According to PBEsol+D3(BJ), AuCN (P6mm) has a formation energy of 0.53 eV/atom. At the HSE level, Ba$_3$Fe$_2$PbS$_9$ (P$\bar{3}$m1) shows a formation energy of -0.95 eV/atom. At the DFT-LDA level, Cd$_2$AgAlTe$_4$ (I$\bar{4}$2m) shows a hole mass (harmonic mean over directions) of 0.214 m_e. According to HSE, AgInGeSe$_4$ (I$\bar{4}$) (+0.5% uniaxial strain along [001]) (remark: without LO-TO splitting) has a highest zone-center phonon of 281 cm-1. At the HSE level, Cd2PbS2Te (I-4m2) shows a calculated smallest direct gap of 1.773 eV. At the PET-OMAD-S (machine-learned potential) level, MgAgZn (I4mm) shows a bulk modulus of 72 GPa. According to r²SCAN, Co$_7$Al (Fm$\bar{3}$m) (remark: without LO-TO splitting) has a highest zone-center phonon of 379 cm-1. At the HSE level, Mg$_2$Zn$_3$S$_4$Te (R3m) (+0.75% biaxial strain in the (0001) plane) shows a lattice constant a of 4.020 Å, a lattice constant c of 49.47 Å, a density of 3.602 g/cm³, a mean distance to the nearest neighbour of 2.409 Å, a shortest distance from Te to its first shell of neighbours of 2.668 Å and a longest distance from Te to its first shell of neighbours of 2.773 Å. At the r²SCAN level, La$_2$Al$_2$Se$_3$S (Pm) shows an electron effective mass of 0.42 m_e. At the HSE level, LiLaNI (R3m) shows a calculated smallest direct gap of 3.161 eV and a hole mass (harmonic mean over directions) of 1.108 m_e. According to SCAN+rVV10, Sn2PbGeSe8 (P2/m) (+4.5% shear strain between [100] and [010]) has a density of states within about 0.4 eV of the Fermi level of 0.501 states/eV per atom. According to GGA-PBEsol, MgAg$_2$GeO$_4$ (I$\bar{4}$) has a volume of 13.6 Å³/atom. According to r²SCAN, Ga$_3$AlNSb$_2$As (Pm) has a mean distance from As to its 4 nearest neighbours of 2.423 Å and a mean distance from Sb to its 4 nearest neighbours of 2.641 Å. According to MACE-MPA-0 (machine-learned potential), LaAg2GaS4 (I-4) has an elastic constant C44 of 6.48 GPa, a Poisson's ratio (Hill average) of 0.433, a longitudinal speed of sound in a polycrystal of 3.487 km/s, a transverse speed of sound in a polycrystal of 1.202 km/s and an elastic Debye temperature of 138.0 K. At the r²SCAN level, Ni$_5$Ag (P4/mmm) shows a volume of 11.7 Å³/atom. At the r2SCAN+D3(BJ) level, In$_3$GaSe$_2$S$_2$ (R3m) (-1.5% uniaxial strain along [11-20]) shows a calculated smallest direct gap of 1.218 eV. At the DD-RSH-CAM level, Al3As3Si3SeS2 (P31m) shows a calculated band gap of 2.08 eV. At the TM level, NbGa (Cmcm) shows a calculated band gap of 0.00 eV. At the HISS level, Ca$_2$Na$_2$SeTeF$_2$ (P4mm) shows an elastic constant C13 of 30.34 GPa, an elastic constant C33 of 76.78 GPa, an elastic constant C44 of 11.30 GPa, a Poisson's ratio (Hill average) of 0.329, a longitudinal speed of sound in a polycrystal of 4.305 km/s and a transverse speed of sound in a polycrystal of 2.174 km/s. According to GGA-PBEsol, SrCuIn$_2$Ge (I4mm) has a volume of 22.4 Å³/atom. At the rMGGAC level, CuAgZnIn (F$\bar{4}$3m) shows a density of states within about 0.2 eV of the Fermi level of 0.175 states/eV per atom. At the r²SCAN level, Mg2SnSiN4 (I-42m) (-1.5% uniaxial strain along [100]) shows a volume of 12.0 Å³/atom. According to WC, In$_3$Al$_2$PAs$_4$ (R3m) has a hole mass (harmonic mean over directions) of 0.115 m_e. According to GGA-PBEsol, RuPb (Pm-3m) (remark: doubtful) has a density of states within about 0.2 eV of the Fermi level of 0.287 states/eV per atom.